rev-vdW-DF2 gives the reaction Ru(EtCp)2* → Ru(cyclo[C(CHCH3)CHCHCHCH])(EtCp)* + H* on Al-terminated RuAl(100) precovered with 4.3 C2H5 per nm² (1.61 nm² surface supercell) (remark: this method missed its lab check on clean surfaces' barriers) an intrinsic activation energy of the surface step, from the adsorbed reactant of 1.66 eV, an apparent activation barrier, referenced to the gas-phase reactant of 1.06 eV and a ΔETS relative to the clean surface (gas-phase reference for both) of 0.63 eV.
optB88-vdW//rev-vdW-DF2 gives the decomposition of SiH₃N(CH₃)₂* to SiH₂N(CH₃)₂* + H* over silicon-terminated tetragonal MoSi₂(112) with preadsorbed bromine (6.5 atoms/nm²) (1.24 nm² surface supercell) (remark: the same calculation in rev-vdW-DF2 missed its lab check on clean surfaces' barriers; the surface itself rearranges; the layer rearranges into a higher form than its reference, and a lower one may exist; the layer has a lower arrangement that the search missed) an intrinsic activation energy of the surface step, from the adsorbed reactant of 1.03 eV.
rev-vdW-DF2 gives Ni(CH₂CHCH₂)₂* → Ni(CH₂CHCH₂)* + CH₂CHCH₂* on the (110) face of NiAl, Al/Ni-terminated, with 6.4 CH₃ nm⁻² preadsorbed (0.94 nm² surface supercell) (remark: this method missed its lab check on clean surfaces' barriers; the barrier may be far too high, as the path may not begin at the reactant's lowest pose; the layer rearranges into a higher form than its reference, and a lower one may exist) an intrinsic activation energy of the surface step, from the adsorbed reactant of 1.17 eV and an apparent activation barrier, referenced to the gas-phase reactant of 0.58 eV.
optB88-vdW//rev-vdW-DF2 predicts that the reaction SiCl4* → SiCl3* + Cl* on Si-terminated CoSi2(111) precovered with 3.4 (EtCp) per nm² (1.49 nm² cell) (remark: the same calculation in rev-vdW-DF2 missed its lab check on clean surfaces' barriers; the layer has a lower arrangement that the search missed; the barrier may be too low, as DFT didn't follow the whole path) has an intrinsic activation energy of the surface step, from the adsorbed reactant of 1.58 eV and an apparent activation barrier, referenced to the gas-phase reactant of 1.03 eV.
r2SCAN+rVV10//rev-vdW-DF2 predicts that N₂O* → NO* + N* on Mo(110) precovered with 8.9 Cl/nm² (1.12 nm² surface supercell) (remark: the same calculation in rev-vdW-DF2 missed its lab check on clean surfaces' barriers; the layer rearranges into a higher form than its reference, and a lower one may exist; an adsorbed state may be short-lived) has an intrinsic activation energy of the surface step, from the adsorbed reactant of 0.57 eV.
RPBE//rev-vdW-DF2 predicts that the reaction CH3OH* → CH2OH* + H* on Al/Cu-terminated η2-CuAl(001) (axes b < c < a) has an intrinsic activation energy of the surface step, from the adsorbed reactant of 1.64 eV and an apparent activation barrier, referenced to the gas-phase reactant of 1.19 eV.
RPBE//rev-vdW-DF2 predicts that the reaction H2O2* → 2 OH* on Rh(111) precovered with 1.9 (MeCp) per nm² (1.57 nm² cell) (remark: the top lies below the separated reactants or products) has an intrinsic activation energy of the surface step, from the adsorbed reactant of -0.01 eV and an Ea,rev (from separately adsorbed products) of 2.46 eV.
optB88-vdW//rev-vdW-DF2 predicts that the reaction Ru(CH2CHCHCH2)(PhEt)* → Ru(cyclo[C(CH2CH2)CHCHCHCHCH])(CH2CHCHCH2)* + H* on Ru(10-15) precovered with 5.9 O per nm² (1.69 nm² cell, PhEt: ethylbenzene) (remark: the same calculation in rev-vdW-DF2 missed its lab check on clean surfaces' barriers; the layer rearranges into a higher form than its reference, and a lower one may exist; the search may have missed a lower arrangement of the layer) has an intrinsic activation energy of the surface step, from the adsorbed reactant of 0.64 eV and an apparent activation barrier, referenced to the gas-phase reactant of -2.34 eV.
r2SCAN+rVV10//rev-vdW-DF2 gives the reaction Al(C2H5)3* → Al(C2H5)2* + C2H5* on Al-terminated γ-TiAl(110) precovered with 8.8 Cl per nm² (1.37 nm² surface supercell) (remark: the same calculation in rev-vdW-DF2 missed its lab check on clean surfaces' barriers; the surface itself rearranges; the layer rearranges into a lower form than its reference; an adsorbed state may be short-lived; counts from the reactant's rearranged layer; the top may be too high, as its layer is in a higher form than the reactant's; the search may have missed a lower arrangement of the layer; may include a further rebuilding of the surface; the layer is metastable; the slab's lower magnetic state isn't used) an intrinsic activation energy of the surface step, from the adsorbed reactant of 0.43 eV.
optB88-vdW//rev-vdW-DF2 predicts that the reaction Co(CH2CHCH2)(CO)3* → Co(CH2CHCH)(CO)3* + H* on Co/Si-terminated CoSi(100) precovered with 3.8 CO per nm² (1.56 nm² cell) (remark: the same calculation in rev-vdW-DF2 missed its lab check on clean surfaces' barriers) has an intrinsic activation energy of the surface step, from the adsorbed reactant of 1.21 eV, an Ea,rev (from separately adsorbed products) of 1.34 eV and an apparent activation barrier, referenced to the gas-phase reactant of -0.96 eV.
optB88-vdW//rev-vdW-DF2 predicts that SiH₂I₂(ads) → SiH₂I(ads) + I(ads) on Si-terminated Mo₃Si(110), PF₃-precovered at 3.7 nm⁻² (1.35 nm² surface supercell) (remark: the same calculation in rev-vdW-DF2 missed its lab check on clean surfaces' barriers; the layer rearranges into a higher form than its reference, and a lower one may exist; only an estimate, as no saddle converged) has an intrinsic activation energy of the surface step, from the adsorbed reactant of 0.05 eV, an Ea,rev (from separately adsorbed products) of 0.60 eV, an apparent activation barrier, referenced to the gas-phase reactant of -0.92 eV and a ΔETS relative to the clean surface (gas-phase reference for both) of 0.67 eV.
RPBE//rev-vdW-DF2 gives the formation of H* and I* from HI* on Si-terminated tetragonal WSi₂(112) precovered with 4.8 × 10¹⁴ Cl atoms/cm² (1.24 nm² surface supercell) (remark: the reactant is unbound in this method, so this means little) an intrinsic activation energy of the surface step, from the adsorbed reactant of 0.53 eV.